chalcopyrite ZnSiP₂ (I4̄2d) (temperature: 300) was studied in r2SCAN, where its lattice thermal conductivity in its best direction at 300 K by the Boltzmann equation in r2SCAN equals 27.91 W/(m K), its mean lattice thermal conductivity with one isotope of each element at 300 K by the Boltzmann equation in r2SCAN equals 28.69 W/(m K), its share of the heat-carrying phonons' scattering that is by four-phonon collisions at 300 K by the Boltzmann equation in r2SCAN equals 5.9 %, its free path beyond which half of the heat is carried at 300 K by the Boltzmann equation in r2SCAN equals 518.2 nm, its lattice thermal conductivity along a at 300 K by the Boltzmann equation in r2SCAN equals 27.64 W/(m K) and its lattice thermal conductivity along b at 300 K by the Boltzmann equation in r2SCAN equals 27.64 W/(m K). Within r2SCAN+rVV10, Y₅Te₄I (I4/m) (temperature: 300) (remark: without scattering by electrons; metallic, and in good metals electrons carry most of the heat; the lattice part leaves out scattering by electrons, so may be too high) is found to have a lattice thermal conductivity in its best direction at 300 K by the Boltzmann equation in r2SCAN of 3.96 W/(m K), a mean lattice thermal conductivity with one isotope of each element at 300 K by the Boltzmann equation in r2SCAN of 1.91 W/(m K), a lattice thermal conductivity along a at 300 K by the Boltzmann equation in r2SCAN of 0.88 W/(m K), a lattice thermal conductivity along b at 300 K by the Boltzmann equation in r2SCAN of 0.88 W/(m K) and a lattice thermal conductivity along c at 300 K by the Boltzmann equation in r2SCAN of 3.96 W/(m K).